Calculations on TlInSeTe (space group #46) (-2% (010) biaxial strain) with DFT-PBE yield a mean electron mass of 0.42 electron masses.

Calculations on ScB₃O₆ (space group #5) with DFT-PBE (remark: without LO-TO splitting) yield a top optical phonon of 1482 cm⁻¹.